[PBEsol+U] BiNiSc (space group F-43m), fixed ScNiSb cell: Hill-averaged shear modulus GH = 70.07 GPa, isotropic Young's modulus in the Voigt–Reuss–Hill (VRH) scheme = 179.1 GPa, elastic constant C11 = 242.8 GPa, elastic constant C12 = 80.46 GPa, elastic constant C44 = 63.52 GPa, largest atomic spin magnetic moment = 0.000 μB
[PET-MAD-S 1.6 (machine-learned potential)] NbWO4 (space group I-4m2): Hill-averaged shear modulus GH = 84.86 GPa, isotropic Young's modulus in the Voigt–Reuss–Hill (VRH) scheme = 222.8 GPa, elastic constant C11 = 624.0 GPa, elastic constant C12 = 102.1 GPa, elastic constant C13 = 32.43 GPa, elastic constant C33 = 319.6 GPa
[MACE-MPA-0 (machine-learned potential)] AlGaIn2O6 (space group Cm): Hill-averaged shear modulus GH = 40.74 GPa, isotropic Young's modulus in the Voigt–Reuss–Hill (VRH) scheme = 107.7 GPa
[PBE+D3(BJ)] GaS (space group P63mc): Hill-averaged shear modulus GH = 21.76 GPa, isotropic Young's modulus in the Voigt–Reuss–Hill (VRH) scheme = 53.92 GPa, elastic constant C11 = 111.5 GPa, elastic constant C12 = 28.83 GPa, elastic constant C13 = 10.18 GPa
[PET-MAD-S 1.6 (machine-learned potential)] face-centered cubic rhenium: Hill-averaged shear modulus GH = 192.3 GPa, isotropic Young's modulus in the Voigt–Reuss–Hill (VRH) scheme = 474.2 GPa, elastic constant C11 = 517.7 GPa, elastic constant C12 = 185.3 GPa, elastic constant C44 = 212.0 GPa, Poisson's ratio from the Hill-averaged bulk and shear moduli = 0.233; vs experimental value: Re (P63/mmc): shear modulus = 176 GPa (polycrystal, 293 K); Re (hcp, P63/mmc): Young's modulus = 460 GPa (293 K, in tension); Re (hexagonal, P63/mmc): Poisson's ratio = 0.26 (polycrystal, derived from measured elastic moduli)
[PET-OMAD-S (machine-learned potential)] GaIn3NSb3 (space group Pmm2): Hill-averaged shear modulus GH = 20.27 GPa, isotropic Young's modulus in the Voigt–Reuss–Hill (VRH) scheme = 54.28 GPa
[SevenNet-0 (machine-learned potential)] CaCs2O12V4 (space group P4/mmm): Hill-averaged shear modulus GH = 15.08 GPa, isotropic Young's modulus in the Voigt–Reuss–Hill (VRH) scheme = 40.60 GPa, elastic constant C11 = 88.59 GPa, elastic constant C12 = 24.59 GPa, elastic constant C13 = 25.23 GPa, elastic constant C33 = 70.81 GPa
[GFN1-xTB (tight binding)] zinc-blende Si0.5Ge0.5 (space group F-43m): Hill-averaged shear modulus GH = 39.41 GPa, isotropic Young's modulus in the Voigt–Reuss–Hill (VRH) scheme = 100.9 GPa, elastic constant C11 = 114.8 GPa, elastic constant C12 = 57.25 GPa, elastic constant C44 = 48.65 GPa, Poisson's ratio from the Hill-averaged bulk and shear moduli = 0.280